Simulation summary

Calculations on a metal-ferroelectric-metal stack of (111)-oriented Pca2_1 Hf0.5Zr0.5O2 and Pt(111) electrodes at zero bias (6 cation planes thick, ordered alloy, fcc Pt strained to fit the film, abrupt single-domain model, polarization counted from cubic fluorite, with 1/2 H added for each outermost cation at its top interface, polarized toward the top interface) with PBEsol on r²SCAN+rVV10 geometries (remark: the same calculation in HSE06 missed its lab check; an electrode reconstructed) yield a φ_Bn at the interface where P points from the electrode into the film of 2.09 eV, an electron Schottky barrier height with polarization pointing toward the interface of 1.89 eV, a Schottky barrier for holes Φ_Bp (P away from the contact) of 1.93 eV and a hole barrier height for polarization directed toward the interface of 2.13 eV.